Computed values

Crystal & Symmetry & System & Functional & Result \\
\hline
cubic perovskite CsMgCl3 & Pm-3m & - & DFT (r2SCAN) & electronic permittivity by r2SCAN 2.89 \\
Ni$_{9}$Zn$_{2}$B$_{8}$ & C2/m, no. 12 & - & DFT (r2SCAN) & density 7.55 g/cm³; energy above competing phases 16 meV/atom; cohesive energy 5.21 eV/atom; states at Fermi level 0.29 per eV per atom \\
cerium-doped {Ca$_{8}$Tb$_{4}$}[Hf$_{8}$](Al$_{12}$)O$_{48}$ garnet & - & - & VASP (PBE) & lattice constant of the host 12.548 Å; emission energy 2.815 eV; vibrational width at 300 K 209 meV \\
NaAlF$_{4}$ & Cmcm, no. 63 & - & r2SCAN+rVV10 & hole self-trapping energy 1.94 eV; depth of the self-trapped hole's level 4.89 eV \\
ReGaSi & P4/nmm, no. 129 & - & DFT (r2SCAN) & volume 13.6 Å³/atom \\
Be–S complex in 10-nm-thick Ga$_{21}$In$_{15}$N$_{36}$ & - & - & HSE06 with charge correction, with the valence edge from PBE+U shifted to HSE06 & level above the valence edge 0.3094 eV \\
NaSrMgAg & P4/nmm, no. 129 & - & DFT-PBEsol & density 3.37 g/cm³; states at Fermi level 0.58 per eV per atom \\
stannite CuZn$_{2}$GaSe$_{4}$ & - & neutral vacant selenium site, in the selenium-rich limit & r2SCAN+rVV10 & defect formation energy 3.44 eV \\